Computed values

When V_O with 2 added H near the a-HfO2/a-In2O3 interface (5.4 Å from interface 1 on the amorphous HfO2 side) is calculated with HSE06 (remark: one site in one model; a nearby site is lower; a lower state of another sort isn't counted; a lower structure may be missing; the passivant doesn't stay bonded at the defect; not checked against measurements), the dissociation energy into 2 separate interstitial H atoms 5.4 Å into amorphous HfO2 (positive if bound), Fermi level at the valence band maximum of amorphous In2O3 is -0.02 eV, the E_b (positive = bound) vs. 2 isolated interstitial H atoms 5.4 Å into a-HfO2, E_F at midgap of a-In2O3 is -0.02 eV and the energy gained by binding 2 separate interstitial H atoms from 5.4 Å into a-HfO2 (positive if bound), E_F at the bottom of the a-In2O3 conduction band is -0.02 eV.